Task: estimate the r2SCAN+rVV10 result for the (001) surface of WTiO4 (P21) (15.2 Å film).
Answer: electron affinity 5.9 eV

Q: What does DFT-PBEsol give for Pb₂SrCs₂Se₄(100) (C2/m, no. 12) (8.3 Å thick film)?
A: The ionization potential is 4.4 eV.

Task: estimate the TM result for a neutral Sb vacancy in Cs2TiSb2 (Ibam) (30-atom cell, from the pure elements) (remark: doubtful: it includes the strain energy of another functional's geometry).
Answer: defect formation energy 2.8 eV

Task: estimate the DFT-r2SCAN result for TaW3Mo3N7 (Cm).
Answer: density of states within about 0.4 eV of the Fermi level 0.476 states/eV per atom

Task: estimate the DFT-PBEsol result for copper(II) molybdate-III(001) (P-1, no. 2) (5.8 Å thick film) (remark: not the ground state).
Answer: work function 6.6 eV

Q: What does HSE06+D3 give for a sheet of Pt3TeS4Se (R3) (2 layers)?
A: The mean distance to the nearest neighbour is 2.413 Å, the height between the outermost atoms is 8.032 Å and the mean spacing of the layers is 5.337 Å.

Task: estimate the DFT-r2SCAN result for F substituting for O in Ba2ZrRuO6 (I4/mmm) (1 in 18).
Answer: density of states within about 0.4 eV of the Fermi level 0.248 states/eV per atom, spin polarisation near the Fermi level -97.00 %, net spin moment of the cell 5 μB and largest spin moment on one atom 1.177 μB

Task: estimate the MACE-MPA-0 (machine-learned potential) result for S replacing Br (SBr) (site 1 of 2) in Sc₄BBr₃Cl₂ (P-1, no. 2) (site fraction 1/9).
Answer: substitution energy 0.1 eV